First-principles data

When Cu2Sr2SSeF2 in P4mm is calculated with SevenNet-l3i5 (machine-learned potential), the GH is 26.46 GPa, the Hill-averaged Young's modulus is 69.26 GPa, the elastic tensor component C11 is 113.8 GPa, the elastic tensor component C12 is 30.27 GPa, the elastic tensor component C13 is 44.64 GPa and the elastic tensor component C33 is 80.10 GPa.
When NbAlO4 in F-43m is calculated with GGA-PBEsol, the GH is 20.53 GPa, the Hill-averaged Young's modulus is 57.50 GPa, the elastic tensor component C11 is 113.8 GPa, the elastic tensor component C12 is 87.61 GPa and the elastic tensor component C44 is 27.72 GPa.